Compound & Space group & Method & Result \\
\hline
Zr2Ti2MoC4 & Cm & r²SCAN & mean distance from Ti to its 5 nearest neighbours 2.225 Å; mean distance from Zr to its 5 nearest neighbours 2.270 Å \\
O$_{9}$Pb$_{3}$SnTi$_{2}$ & Cm & r²SCAN & mean distance from Ti to its 5 nearest neighbours 1.953 Å \\